First-principles data

r2SCAN run on orthorhombic dimolybdenum carbide(110) slab, 11.1-Å-thick slab finished: surface energy σ = 2.99 J/m2
HSE06 run on CsKO2 (C2/c), neutral K vacancy (VK), 32 atoms per supercell, pure elements as reference (remark: doubtful: it includes the strain energy of another functional's geometry) finished: formation energy E_f = 2.13 eV
N12 run on BaGe2IrPt (I-4m2), neutral Pt-on-Ir antisite (PtIr), 25 atoms per supercell finished: density of electronic states g(E) within roughly 0.4 eV on either side of the Fermi level = 0.517 states/eV per atom
MS-PBEl run on Ca2Pd3Sn2 (R3m), neutral Ca vacancy (VCa) (13-fold site), 28 atoms per supercell (remark: doubtful: the cell, or its vacuum, may be too small for this result) finished: density of electronic states g(E) within roughly 0.4 eV on either side of the Fermi level = 0.515 states/eV per atom